At the r²SCAN+rVV10 level, Cu_2/graphene (lowest-energy 3D or upright configuration) shows a shortest Cu-Cu distance within the cluster of 2.19 Å, a shortest distance to a surface C atom of 2.11 Å, a net Bader charge on the cluster of 0.09 e, a net Hirshfeld spin moment on the cluster of 0.0 μB and an adhesion energy against the free cluster frozen in this shape (positive if bound) of 1.06 eV.
At the r²SCAN+rVV10 level, a 6-atom Cu cluster on bare hexagonal La2O3(0001) (lowest-energy flat-lying configuration) shows a shortest Cu-Cu distance within the cluster of 2.33 Å, a shortest distance to a surface O atom of 1.91 Å, a net Bader charge on the cluster of -0.03 e, a net Hirshfeld spin moment on the cluster of 0.0 μB and an adhesion energy against the free cluster frozen in this shape (positive if bound) of 4.78 eV.
At the r²SCAN+rVV10 level, monolayer MoS₂ with an adsorbed Cu_2 cluster (lowest-energy flat-lying configuration) shows a shortest Cu-Cu distance within the cluster of 2.32 Å, a shortest distance to a surface S atom of 2.25 Å, a net Bader charge on the cluster of 0.53 e, a net Hirshfeld spin moment on the cluster of 0.0 μB and an adhesion energy against the free cluster frozen in this shape (positive if bound) of 1.87 eV.
According to PBEsol, a 5-atom copper nucleus on the clean RuAl(110) surface (lowest-energy flat-lying configuration) has a shortest Cu-Cu distance within the cluster of 2.45 Å, a shortest distance to a surface Al atom of 2.36 Å, a net Bader charge on the cluster of -0.90 e, a net Hirshfeld spin moment on the cluster of 0.0 μB and an adhesion energy against the free cluster frozen in this shape (positive if bound) of 10.27 eV.
At the r²SCAN+rVV10 level, a 5-atom Cu cluster on α-cristobalite SiO2(101) with 4.9 single silanols per nm² (lowest flat-lying form) (remark: may include a change of the surface itself; the flat form isn't level) shows a shortest Cu-Cu distance within the cluster of 2.30 Å, a shortest distance to a surface O atom of 1.99 Å, a net Bader charge on the cluster of 0.10 e, a net Hirshfeld spin moment on the cluster of 0.9 μB and an adhesion energy against the free cluster frozen in this shape (positive if bound) of 1.75 eV.
According to r²SCAN+rVV10, a 5-atom Cu cluster on Ru(0001), with a full layer of H in fcc hollows (lowest-energy flat-lying configuration) has a shortest Cu-Cu distance within the cluster of 2.42 Å, a shortest distance to a surface H atom of 1.89 Å, a net Bader charge on the cluster of 0.96 e, a net Hirshfeld spin moment on the cluster of 0.0 μB and an adhesion energy against the free cluster frozen in this shape (positive if bound) of 7.51 eV.
According to r²SCAN+rVV10, a 6-atom Cu cluster on β-Si₃N₄(101̄0) with 4.5 NH₂ and 4.5 NH per nm² (lowest-energy flat-lying configuration) (remark: may include a change of the surface itself) has a shortest Cu-Cu distance within the cluster of 2.25 Å, a shortest distance to a surface N atom of 2.02 Å, a net Bader charge on the cluster of -0.02 e, a net Hirshfeld spin moment on the cluster of 0.0 μB and an adhesion energy against the free cluster frozen in this shape (positive if bound) of 3.81 eV.
At the r²SCAN+rVV10 level, a 6-atom Cu cluster on fluorinated α-Al2O3(0001), with 15.3 bridging F per nm² (lowest flat-lying form) shows a shortest Cu-Cu distance within the cluster of 2.30 Å, a shortest distance to a surface F atom of 3.06 Å, a net Bader charge on the cluster of 0.11 e, a net Hirshfeld spin moment on the cluster of 0.0 μB and an adhesion energy against the free cluster frozen in this shape (positive if bound) of 0.58 eV.
At the r²SCAN+rVV10 level, a 6-atom Cu cluster on bare wurtzite ZnO(10-10) (lowest flat-lying form) shows a shortest Cu-Cu distance within the cluster of 2.33 Å, a shortest distance to a surface O atom of 1.91 Å, a net Bader charge on the cluster of 0.64 e, a net Hirshfeld spin moment on the cluster of 0.0 μB and an adhesion energy against the free cluster frozen in this shape (positive if bound) of 6.46 eV.
According to PBEsol, Cu_5/TiN(111)-Ti (clean surface, Ti-terminated) (lowest-energy flat-lying configuration) (remark: the slab's magnetism may be an artefact) has a shortest Cu-Cu distance within the cluster of 2.53 Å, a shortest distance to a surface Ti atom of 2.39 Å, a net Bader charge on the cluster of -2.74 e, a net Hirshfeld spin moment on the cluster of 0.0 μB and an adhesion energy against the free cluster frozen in this shape (positive if bound) of 11.95 eV.
According to PBEsol, a 5-atom copper nucleus on the clean distorted cubic TaN(100) surface (lowest-energy flat-lying configuration) (remark: a soft, vacancy-free slab, unlike the real crystal; the flat form isn't level) has a shortest Cu-Cu distance within the cluster of 2.34 Å, a shortest distance to a surface N atom of 1.94 Å, a net Bader charge on the cluster of -0.54 e, a net Hirshfeld spin moment on the cluster of 0.0 μB and an adhesion energy against the free cluster frozen in this shape (positive if bound) of 6.37 eV.
At the r²SCAN+rVV10 level, a 5-atom Cu cluster on Pt(111) (lowest heaped or upright form) (remark: the program warned about an electronic state) shows a shortest Cu-Cu distance within the cluster of 2.33 Å, a shortest distance to a surface Pt atom of 2.50 Å, a net Bader charge on the cluster of 1.03 e, a net Hirshfeld spin moment on the cluster of 0.0 μB and an adhesion energy against the free cluster frozen in this shape (positive if bound) of 10.27 eV.
At the r²SCAN+rVV10 level, a 3-atom Cu cluster on monolayer WS2 (lowest flat-lying form) shows a shortest Cu-Cu distance within the cluster of 2.28 Å, a shortest distance to a surface S atom of 2.18 Å, a net Bader charge on the cluster of 0.51 e, a net Hirshfeld spin moment on the cluster of 0.3 μB and an adhesion energy against the free cluster frozen in this shape (positive if bound) of 2.21 eV.
According to r²SCAN+rVV10, a 4-atom Cu cluster on Si(100)-(2×1), with one H on each dimer atom (lowest heaped or upright form) (remark: an atom lies within the surface) has a shortest Cu-Cu distance within the cluster of 2.33 Å, a shortest distance to a surface H atom of 1.69 Å, a net Bader charge on the cluster of 0.00 e, a net Hirshfeld spin moment on the cluster of 0.0 μB and an adhesion energy against the free cluster frozen in this shape (positive if bound) of 4.85 eV.
At the r²SCAN+rVV10 level, Cu3 adsorbed on single-layer 1T-HfS₂ (lowest-energy 3D or upright configuration) shows a shortest Cu-Cu distance within the cluster of 2.32 Å, a shortest distance to a surface S atom of 2.22 Å, a net Bader charge on the cluster of 0.68 e, a net Hirshfeld spin moment on the cluster of 0.0 μB and an adhesion energy against the free cluster frozen in this shape (positive if bound) of 3.87 eV.
According to r²SCAN+rVV10, a 2-atom Cu cluster on bare rutile TiO2(110) (lowest flat-lying form) (remark: depends on the slab's thickness) has a shortest Cu-Cu distance within the cluster of 2.34 Å, a shortest distance to a surface O atom of 2.02 Å, a net Bader charge on the cluster of 0.45 e, a net Hirshfeld spin moment on the cluster of 0.0 μB and an adhesion energy against the free cluster frozen in this shape (positive if bound) of 2.97 eV.
According to r²SCAN+rVV10, adsorbed Cu cluster of size n = 2 on Ta(110) (lowest-energy flat-lying configuration) has a shortest Cu-Cu distance within the cluster of 2.57 Å, a shortest distance to a surface Ta atom of 2.55 Å, a net Bader charge on the cluster of -0.85 e, a net Hirshfeld spin moment on the cluster of 0.0 μB and an adhesion energy against the free cluster frozen in this shape (positive if bound) of 6.45 eV.